Calculated properties

- amorphous InGaZnO4 generated with a cooling rate of 3 K/ps, In atom (bonded to 6 O; 3.57 Å from the defect) at an O vacancy (charge 0; the missing O was bonded to 2 In and 1 Ga; nearest metals Ga at 1.6 Å, In at 1.8 Å, In at 2.4 Å, Ga at 3.3 Å and Zn at 3.4 Å): HSE06 on r2SCAN geometries (remark: such values missed their lab check, which had only other elements; a learned potential made the glass) quadrupole coupling C_Q of ¹¹⁵In 208 MHz